Calculated properties

In-Ga-Zn oxide (amorphous, 5:1:3 metal atomic ratio), O atom (bonded to 3 In and 1 Zn; to 3 In without the defect; 2.96 Å from the defect) at an O vacancy holding one H (charge -1; as H on metal; the missing O was bonded to 2 In and 2 Zn; nearest metals In at 1.7 Å, In at 2.0 Å, Zn at 2.3 Å, Zn at 2.9 Å and Ga at 3.6 Å) / HSE06 on r2SCAN geometries (remark: such values missed their lab check; a learned potential made the glass; it may ionize in a larger cell; metals trap two of the electrons, and in HSE06 such forms are almost never as stable as charge +1) / NQCC C_Q for ¹⁷O 3.18 MHz
In-Ga-Zn oxide (amorphous, 5:1:6 metal atomic ratio), O atom (bonded to 1 In and 3 Zn at 1.98 to 2.19 Å), non-defective cell, melt-quench realization 6 / r²SCAN (remark: such values missed their lab check; a learned potential made the glass) / NQCC C_Q for ¹⁷O 2.78 MHz / EFG asymmetry parameter η 0.76
In-Ga-Zn oxide (amorphous, 3:1:2 metal atomic ratio), O atom (bonded to 1 In and 2 Ga; 3.58 Å from the defect) at an O vacancy holding one H (charge +1; as H on metal; the missing O was bonded to 1 In and 2 Zn; nearest metals Zn at 1.9 Å, Zn at 2.0 Å, In at 2.1 Å, In at 3.3 Å and Ga at 3.4 Å) / HSE06 on r2SCAN geometries (remark: such values missed their lab check; a learned potential made the glass) / NQCC C_Q for ¹⁷O 4.52 MHz
amorphous Ga-Zn oxide (Ga:Zn = 1:2), O atom (bonded to 2 Ga and 2 Zn at 1.90 to 2.09 Å), defect-free, quenched sample 4 / HSE06 on r2SCAN geometries (remark: such values missed their lab check; a learned potential made the glass) / NQCC C_Q for ¹⁷O 2.61 MHz
amorphous ternary oxide containing indium and zinc in a mole ratio of 5 to 1, O atom (bonded to 4 In; 3.03 Å from the defect) at an O vacancy holding one H (charge +1; as H on metal; the missing O was bonded to 2 In and 1 Zn; nearest metals Zn at 1.9 Å, In at 2.2 Å, In at 2.5 Å, Zn at 3.2 Å and In at 3.2 Å) / r²SCAN (remark: such values missed their lab check; a learned potential made the glass; the sign means little, as η is near 1) / NQCC C_Q for ¹⁷O 2.06 MHz / EFG asymmetry parameter η 0.92
amorphous ternary oxide containing indium and gallium in a mole ratio of 1 to 5, O atom (bonded to 1 In and 2 Ga at 1.88 to 2.13 Å), non-defective cell, melt-quench realization 4 / r²SCAN (remark: such values missed their lab check; a learned potential made the glass) / NQCC C_Q for ¹⁷O -4.15 MHz / EFG asymmetry parameter η 0.80
In-Ga-Zn oxide (amorphous, 1:1:2 metal atomic ratio), O atom (bonded to 1 In, 1 Ga and 2 Zn; to 1 Ga and 2 Zn without the defect; 1.99 Å from the defect) at an O vacancy (charge +2; the missing O was bonded to 2 In and 2 Zn; nearest metals Zn at 1.8 Å, In at 2.3 Å, In at 2.3 Å, Zn at 2.8 Å and Ga at 3.3 Å) / r²SCAN (remark: such values missed their lab check; a learned potential made the glass) / NQCC C_Q for ¹⁷O -3.89 MHz / EFG asymmetry parameter η 0.84
amorphous Ga-Zn oxide (Ga:Zn = 1:5), O atom (bonded to 1 Ga and 3 Zn; 3.62 Å from the defect) at interstitial H (charge -1; as H on metal; nearest metals Zn at 1.8 Å, Zn at 1.8 Å, Zn at 2.6 Å, Zn at 2.8 Å and Zn at 2.8 Å) / r²SCAN (remark: such values missed their lab check; a learned potential made the glass; usually not the lowest form at this charge) / NQCC C_Q for ¹⁷O -3.26 MHz / EFG asymmetry parameter η 0.84
amorphous In-Ga-Zn oxide (In:Ga:Zn = 2:3:1), O atom (bonded to 2 In, 1 Ga and 1 Zn; 3.59 Å from the defect) (the higher in coupling of 2 such) at an O vacancy holding two H (charge +2; as one H on metal and a hydroxyl; the missing O was bonded to 1 In and 2 Ga; nearest metals Ga at 1.9 Å, In at 2.1 Å, Ga at 2.5 Å, In at 3.1 Å and Ga at 3.5 Å) / r²SCAN (remark: such values missed their lab check; a learned potential made the glass; the sign means little, as η is near 1) / NQCC C_Q for ¹⁷O -2.68 MHz / EFG asymmetry parameter η 0.91
In-Ga-Zn oxide (amorphous, 2:1:2 metal atomic ratio), O atom (bonded to 1 In, 1 Ga and 2 Zn; 2.52 Å from the defect) at interstitial H (charge -1; as H on metal; nearest metals Ga at 1.6 Å, Ga at 1.9 Å, Zn at 3.1 Å, In at 3.1 Å and Ga at 3.4 Å) / HSE06 on r2SCAN geometries (remark: such values missed their lab check; a learned potential made the glass; usually not the lowest form at this charge; includes a lasting rearrangement of the glass) / NQCC C_Q for ¹⁷O 4.24 MHz
amorphous ternary oxide containing indium and zinc in a mole ratio of 2 to 1, O atom (bonded to 2 In and 2 Zn at 1.91 to 2.26 Å), non-defective cell, melt-quench realization 3 / r²SCAN (remark: such values missed their lab check; a learned potential made the glass) / NQCC C_Q for ¹⁷O 2.06 MHz / EFG asymmetry parameter η 0.32
In-Ga-Zn oxide (amorphous, 1:3:6 metal atomic ratio), O atom (bonded to 4 Zn; 3.69 Å from the defect) at an O vacancy holding two H (charge 0; as two H on metals; the missing O was bonded to 2 Ga and 1 Zn; nearest metals Ga at 1.8 Å, Ga at 1.9 Å, Zn at 2.5 Å, Ga at 2.6 Å and Zn at 3.2 Å) / HSE06 on r2SCAN geometries (remark: such values missed their lab check; a learned potential made the glass) / NQCC C_Q for ¹⁷O 1.28 MHz
amorphous ternary oxide containing indium and gallium in a mole ratio of 1 to 2, O atom (bonded to 3 In; 3.80 Å from the defect) at interstitial H (charge +1; as a hydroxyl; nearest metals Ga at 2.4 Å, In at 2.6 Å, In at 2.7 Å, In at 2.9 Å and Ga at 3.1 Å) / HSE06 on r2SCAN geometries (remark: such values missed their lab check; a learned potential made the glass) / NQCC C_Q for ¹⁷O 5.57 MHz
amorphous ternary oxide containing indium and gallium in a mole ratio of 3 to 1, O atom (bonded to 3 In at 2.06 to 2.19 Å), non-defective cell, melt-quench realization 6 / HSE06 on r2SCAN geometries (remark: such values missed their lab check; a learned potential made the glass) / NQCC C_Q for ¹⁷O 5.44 MHz
In-Ga-Zn oxide (amorphous, 2:1:3 metal atomic ratio), O atom (bonded to 2 In and 2 Zn; 3.63 Å from the defect) at an O vacancy holding two H (charge +2; as one H on metal and a hydroxyl; the missing O was bonded to 3 In and 1 Zn; nearest metals In at 2.0 Å, Zn at 2.3 Å, In at 2.4 Å, In at 2.8 Å and Zn at 2.8 Å) / r²SCAN (remark: such values missed their lab check; a learned potential made the glass) / NQCC C_Q for ¹⁷O -2.44 MHz / EFG asymmetry parameter η 0.81
amorphous ternary oxide containing indium and gallium in a mole ratio of 2 to 1, O atom (bonded to 4 In; 3.87 Å from the defect) at interstitial H (charge +1; as a hydroxyl; nearest metals In at 2.6 Å, In at 2.6 Å, In at 2.8 Å, Ga at 2.8 Å and Ga at 3.0 Å) / r²SCAN (remark: such values missed their lab check; a learned potential made the glass) / NQCC C_Q for ¹⁷O 1.59 MHz / EFG asymmetry parameter η 0.75